Computed values

Crystal	Symmetry	Method	Heat of formation [eV per atom]
EuGa2Te4	Cccm	r2SCAN+rVV10	-0.85
CdIn4Sb4Se	Imm2	HSE06+D3	-0.21